First-principles data

Formula & System & Method & Nb(4d) character of the hole left by vertical ionisation [%] & Si(3p) character of the hole left by vertical ionisation [%] & C(2p) character of the hole left by vertical ionisation [%] & F(2p) character of the hole left by vertical ionisation [%] & Nb(5s) character of the hole left by vertical ionisation [%] & H(1s) character of the hole left by vertical ionisation [%] \\
\hline
gaseous Nb(SiMe3)F4 & name: tetrafluoro(trimethylsilyl)niobium & ωB97M-V//ωB97X-D3(BJ) & 34 & 28 & 11 & 7 & 6 & 6 \\